First-principles data

Calculations on ScTi₆W in P6̄m2 with DFT (LDA) yield a formation energy from the elements of 0.1 eV atom⁻¹.

With RPBE, we obtain for Cd3Mg3S5Se in Pmm2 a formation energy from the elements of -0.9 eV atom⁻¹.

Calculations on ZrWSi in P3m1 with DFT-PBE yield a formation energy from the elements of 0.0 eV atom⁻¹.

Calculations on ordered In₀.₂₅Ga₀.₇₅Sb₀.₇₅As₀.₂₅ in P3m1 with PET-OMat-S (machine-learned potential) yield a formation energy from the elements of -0.1 eV atom⁻¹.

With MACE-MPA-0 (machine-learned potential), we obtain for BiGaAsSb in R3m a formation energy from the elements of 0.1 eV atom⁻¹.

With PET-OMAD-S (machine-learned potential), we obtain for ordered Ga₀.₅Al₀.₅P in R3m a formation energy from the elements of -0.5 eV atom⁻¹.

Calculations on TaMoSe₃Te in P3m1 with PBE+D3(BJ) yield a formation energy from the elements of -0.6 eV atom⁻¹.

With DFT-PBE, we obtain for Na₂ReMoO₆ in R3̄ a formation energy from the elements of -1.9 eV atom⁻¹.

With DFT-PBE, we obtain for YAg₃ in Fm3̄m a formation energy from the elements of -0.2 eV atom⁻¹.

Calculations on SrMg₂As₂ in P3̄m1 with DFT-PBE yield a formation energy from the elements of -1.0 eV atom⁻¹.

With DFT-PBEsol, we obtain for Cs₂LiInBr₆ in P4/mmm a formation energy from the elements of -1.5 eV atom⁻¹.

Calculations on Nb₂WTiO₈ in Pmmm with DFT (r2SCAN) (remark: doubtful: it includes the strain energy of another functional's geometry) yield a formation energy from the elements of -2.6 eV atom⁻¹.